rev-vdW-DF2 gives the bond scission of adsorbed CH3CCHC that gives CH2CCHC* and H* on rhodium (111) (remark: not checked against measurements) an energy of reaction with all species adsorbed separately of -0.23 eV.
optB88-vdW//r2SCAN+rVV10 predicts that the reaction MoCl5 → MoCl4* + Cl* at a full inhibitor layer of pyridine (bound by pyridine → C5H4N* + ½ H2; 4.7 per nm²) on W(110) (clean surface) (cell footprint 1.48 nm²) (remark: not checked against measurements; the inhibitors move aside, over an unknown barrier) has an energy of the adsorbed products relative to the separated reactants of -1.33 eV.
r2SCAN+rVV10//rev-vdW-DF2 predicts that the elementary step CH3CH(CH3)NC(CH2)NCH(CH3)CH3* + * → CH3CH(CH3)NCCH2* + CH3CH(CH3)N* on Si-terminated CoSi2(111) (remark: not checked against measurements) has an energy of reaction with all species adsorbed separately of -0.19 eV.
RPBE//rev-vdW-DF2 predicts that the decomposition step of surface-bound cyclic C(CH3)CH2CH2CH2CH to cyclic C(CH3)CH2CH2CHCH plus adsorbed H on Ir(211) (remark: not checked against measurements) has an energy of reaction with all species adsorbed separately of -0.62 eV.
r2SCAN+rVV10//rev-vdW-DF2 gives CH3CH2CH2CH3* → CH3CH2CH2CH2* + H* on Co/Si-terminated CoSi(100) (remark: not checked against measurements; the slab's lower magnetic state isn't used) an energy of reaction with all species adsorbed separately of -0.05 eV.
rev-vdW-DF2//r2SCAN+rVV10 gives the reaction N-H* + HfCl4 → N-HfCl3* + HCl at a full inhibitor layer of CF3COOH (bound by CF3COOH + NH2* → C2O2F3* + NH3; 3.4 per nm²) on a-Si3N4 surface bearing 4.3 NH2 groups and 4.3 NH groups per nm² (cell footprint 1.16 nm²) (remark: not checked against measurements; its edge-sharing tetrahedra may be unusually reactive; one patch of a glass that a learned potential made; the slab has a lower form) an energy of the adsorbed products relative to the separated reactants of 0.53 eV and a ΔE_rxn (separated reactants → separated products) of 0.37 eV.
optB88-vdW//rev-vdW-DF2 gives the elementary step CHNH2* + * → NH2* + CH* on Si-terminated Mo3Si(110) (remark: not checked against measurements) an energy of reaction with all species adsorbed separately of -0.38 eV.
optB88-vdW//r2SCAN+rVV10 gives the reaction O-H* + SiMe2Cl2 → O-SiMe2Cl* + HCl (SiMe2Cl2 = dichlorodimethylsilane) on amorphous Al2O3 film surface with an areal OH density of 7.2/nm² (cell footprint 1.11 nm²) (remark: not checked against measurements; one patch of a glass that a learned potential made; the slab has a lower form) a ΔE_rxn (separated reactants → separated products) of -0.67 eV.
RPBE//rev-vdW-DF2 gives the fragmentation of surface-bound Mo(HF)(NH)F2 into surface-bound Mo(NH)F2 and HF on the (001) face of beta-Mo2N terminated by molybdenum and nitrogen (remark: this method puts whole depositions too far uphill) an energy of reaction with all species adsorbed separately of -0.51 eV.
rev-vdW-DF2 predicts that the formation of CH2* and adsorbed atomic carbon from CH2C* on silicon-terminated PtSi(011) in the b < a < c cell setting (remark: not checked against measurements; the surface itself rearranges) has an energy of reaction with all species adsorbed separately of 1.27 eV.
rev-vdW-DF2//r2SCAN+rVV10 predicts that the etch step *RuCl3 + *Cl → RuCl4(g) (the Ru is an adatom, and takes Cl from the terrace) on Ru(0001) with 4.0 Cl per nm² on its terrace (1.01 nm² cell) (remark: not checked against measurements; its electronic state is in doubt) has an E_rxn to the adsorbed product state of -0.25 eV and a reaction energy to the most stable adsorbed product state found of -0.36 eV.
optB88-vdW//rev-vdW-DF2 gives the surface reaction CH3CHCHC* → CH2CHCHC* + H* on the Al-terminated γ-TiAl(110) surface (remark: not checked against measurements) an energy of reaction with all species adsorbed separately of -0.16 eV.
ωB97M-V//r2SCAN+rVV10 gives the reaction H* + H* → H2(g) (recombinative desorption; both atoms leave one Ge atom) with both atoms from the first of two neighbouring top atoms that aren't dimerised (GeH-H and GeH-H) on biaxially strained H-covered Ge(001)-(2×1), ε = −3.0% (cell cross-section 2.41 nm² parallel to the surface) (remark: not checked against measurements) a reaction energy with products at infinite separation of 1.05 eV and a reaction energy ΔE before by-product desorption, products adsorbed of 1.19 eV.
RPBE//rev-vdW-DF2 gives the reaction CH3CHCH* → CH3CHC* + H* on Al-terminated Al3Ti(110) (remark: not checked against measurements) an energy of reaction with all species adsorbed separately of 0.26 eV.
optB88-vdW//rev-vdW-DF2 predicts that the formation of RhF2* and CH3CH(CH2)CH3* from Rh(CH3CH(CH2)CH3)F2* on RhAl(110) terminated by both Al and Rh atoms (remark: this method puts whole depositions too far uphill) has an energy of reaction with all species adsorbed separately of 0.37 eV.
rev-vdW-DF2 gives the reaction SiN(CH3)2* + H* → HN(CH3)2* + Si* on Si-terminated C49-TiSi2(021) (axes a < c < b) (remark: not checked against measurements) an energy of reaction with all species adsorbed separately of 0.41 eV.
optB88-vdW//rev-vdW-DF2 gives the reaction CH2NH* → CH2N* + H* on Hf/N-terminated HfN(100) (remark: not checked against measurements; the program warned about an electronic state) an energy of reaction with all species adsorbed separately of 0.28 eV.
ωB97M-V//r2SCAN+rVV10 gives the etch step *Hf + *OH + HF(g) + HF(g) → *Hf-F + HF(g) + H2O(g) (HF turning OH into H2O, with a second HF as the proton's relay) on aminated m-HfO2(001) with 3.8 bridging NH2 and 3.8 bridging OH per nm² (simulation cell with a 1.06 nm² cross-section parallel to the surface) (remark: not checked against measurements; other bonds change too; the surface is metastable, as it has a lower form) a ΔE_rxn (separated reactants → separated products) of -0.29 eV, a reaction energy to the adsorbed products, referenced to the separated reactants, excluding desorption of -2.16 eV and a ΔE_des for both gaseous products of 1.87 eV.
PBE0-D3(BJ) on r2SCAN+rVV10 geometries predicts that the reaction Zr-O + H2O → Zr-OH + H-O of one molecule with one Zr-O bond in amorphous phase of ZrSiO4 (local geometry of one bond selected for a low transition state: length 2.09 Å, Zr–O–Zr angles involving it 98° and 149°, 5 O nearest neighbours at the attacked Zr, 3 Zr at the leaving O) (remark: the same calculation in r2SCAN+rVV10 missed its lab check on reaction energies; a learned potential made the glass; other bonds change too; the search is unsure in glasses with a metal; the attacked bond doesn't fully break) has an overall reaction energy from the free gas molecule and guest-free glass to the product (negative if downhill) of -1.23 eV.
optB88-vdW//rev-vdW-DF2 predicts that the reaction CH2CO* → CH2* + CO* on Mo(110) (remark: not checked against measurements) has an energy of reaction with all species adsorbed separately of 0.04 eV.
r2SCAN+rVV10 gives the reaction RuO4 → RuO3* + O* at a full inhibitor layer of pyridine (bound by pyridine → C5H4N* + ½ H2; 4.5 per nm²) on clean (100)-oriented TiN surface (cell footprint 1.78 nm²) (remark: not checked against measurements; its electronic state is in doubt; other bonds change too) an energy of the adsorbed products relative to the separated reactants of -6.23 eV.
RPBE//rev-vdW-DF2 predicts that the surface reaction RuO(OH)_ads + H_ads → RuO_ads + H2O_ads on Al-terminated RuAl(100) (remark: this method puts whole depositions too far uphill) has an energy of reaction with all species adsorbed separately of 1.04 eV.
HSE06-D3(BJ)//r2SCAN+rVV10 gives the reaction SnH3* + H* → SnH2* + H2(g) (elimination from an adsorbed fragment; the group's H leaves with the other site's H) at neighbouring atoms of two dimers in one row (Ge-SnH3 and Ge-H) on otherwise H-terminated Si(001)-(2×1) (cell cross-section 2.36 nm² parallel to the surface) (remark: not checked against measurements) a ΔE_rxn (separated products, best site found) of 0.51 eV.
r2SCAN+rVV10//rev-vdW-DF2 predicts that NiI2* → NiI* + I* on Al/Ni-terminated NiAl(110) (remark: this method puts whole depositions too far uphill) has an energy of reaction with all species adsorbed separately of 0.25 eV.